Computed values

Task: estimate the DD-PBE0 on HSE06 geometries result for Ga substituting for In complexed with an In vacancy in bixbyite indium oxide (No. 206) (charge 0, spin 1/2, on the In site with 6 O at a mean 2.19 Å and the In site with 6 O at a mean 2.19 Å, about C1 symmetry, nucleus: In with 6 O at 2.13 to 2.44 Å, 3.28 Å from the atom with the most spin).
Answer: e²Qq/h of ¹¹⁵In 210 MHz and spin density integrated over the atom's Voronoi cell -0.001 electrons

Q: What does HSE06 give for Sb substituting for Ga in IGZO (InGaZnO4) (No. 10) (Ga and Zn ordered in rows, charge +1, spin 1/2, about Cs symmetry, nucleus: In with 6 O at 2.15 to 2.27 Å, 3.78 Å from the atom with the most spin) (remark: this charge is never the stable one)?
A: The e²Qq/h of ¹¹⁵In is 210 MHz, the EFG asymmetry parameter η is 0.48, the spin density integrated over the atom's Voronoi cell is 0.004 electrons, the site-projected net spin of s character (PAW sphere) is 0.002 electrons, the PAW-sphere p spin population of the atom is 0.001 electrons and the atomic d spin population ρd (PAW sphere) is 0.001 electrons.